First-principles data

Q: What does r2SCAN ΔSCF on r2SCAN+rVV10 geometries give for an O atom (bonded to H and C; donating an H bond to N, donating an H bond to O) of intact adsorbed acetylacetone (enol) on aminated monoclinic HfO2(001) slab with 3.8 NH2 and 3.8 OH per nm², both in bridge sites (coverage 0.95 per nm²) (remark: its lab check passed, but had no case like this; the surface is metastable, as it has a lower form; at best metastable, as a reacted form is lower)?
A: The O 1s BE (vs. E_vac of the adsorbate-free surface, one-point calibration to experiment) is 538.64 eV, the O 1s core-level shift with respect to the substrate line is 3.93 eV, the O 1s core-level shift excluding final-state screening, relative to the same line of the substrate is 2.58 eV and the final-state contribution to the O 1s core-level shift relative to the substrate peak is 1.35 eV.

Task: estimate the PBEsol ΔSCF on r2SCAN+rVV10 geometries result for an O atom (in O3; bonded to 2 O) of reacted O3 (turned into CH3O3 (with CH3 from the slab, on Si)) on amorphous SiO2 slab with 2.1 –OSiMe3/nm² and 2.1 OH/nm² on its surface (coverage 0.69 per nm²) (remark: its lab check passed, but had no case like this; one small patch, and a learned potential made the glass; the surface is metastable, as it has a lower form; other products may be lower; less sure, as electrons probably drifted into a level that the hole pulls down).
Answer: O 1s BE (vs. E_vac of the adsorbate-free surface, one-point calibration to experiment) 539.61 eV and O 1s core-level shift with respect to the substrate line 2.07 eV